Calculated properties

Task: estimate the r²SCAN result for Ba3Rh4Zn4 (space group I-43m).
Answer: intraband plasma frequency 0.48 eV, rms electron group velocity at E_F 2.19 ×10⁵ m/s and ρλ 544 ×10⁻¹⁶ Ω m²

Q: What does r²SCAN give for BaRuN3 (space group Cmcm)?
A: The intraband plasma frequency is 3.14 eV, the rms electron group velocity at E_F is 4.51 ×10⁵ m/s, the ρλ is 23.8 ×10⁻¹⁶ Ω m², the lowest Drude plasma frequency is 1.03 eV, the maximum plasma frequency is 3.89 eV and the resistivity–mean free path product along the best axis is 16.0 ×10⁻¹⁶ Ω m².